DFT results

Task: estimate the HSE06 with r2SCAN's spin-orbit shift result for GaTe on phosphorene.
Answer: calculated band gap of phosphorene 1.55 eV and calculated band gap of GaTe 2.11 eV